Q: What does r²SCAN give for Zn2CoY3 [No. 62]?
A: The magnetic moment is 0.00 Bohr magnetons per atom.